Computed values

## Cd₅ZnSe₂S₂Te₂ in Cm, monoclinic
CAM-B3LYP results
energy of mixing from Cd5ZnSe4Te2 and Cd5ZnS4Te2 in the Cm structure: 0.573 meV/atom